Simulation summary

trigonal HgBi₂(101̄1) surface (P3̄m1, trigonal), thickness t = 9.4 Å; r²SCAN+D4; surface energy: 0.37 J/m²
Sc2AsSb (R-3m), (11-20) surface, 5.9 Å film; hybrid DFT (HSE06) (remark: doubtful: it includes the strain energy of another functional's geometry); surface energy: 1.35 J/m²
tetragonal YFeB(100) surface (P4/nmm, tetragonal), thickness t = 12.3 Å; hybrid DFT (HSE06) (remark: doubtful: it includes the strain energy of another functional's geometry); surface energy: 1.92 J/m²
monoclinic PtPd₅(100) surface (C2/m, monoclinic), thickness t = 6.7 Å; EAM (force field); surface energy: 1.63 J/m²
monoclinic InSnI₃(110) surface (C2/m, monoclinic), thickness t = 12.9 Å; MACE-MPA-0+D3(BJ) (machine-learned potential); surface energy: 0.24 J/m²
Ba4PdCuZn2 (P-6m2), (11-20) surface, 6.7 Å film; DFT (r2SCAN); surface energy: 0.51 J/m²
rhombohedral LiSnBr₃(112̄0) surface (R3c, rhombohedral), thickness t = 10.8 Å; rev-vdW-DF2 (remark: doubtful: it includes the strain energy of another functional's geometry); surface energy: 0.27 J/m²
monoclinic SrCa₂Cu₉(100) surface (C2/m, monoclinic), thickness t = 4.2 Å; optB88-vdW (remark: doubtful: it includes the strain energy of another functional's geometry); surface energy: 1.26 J/m²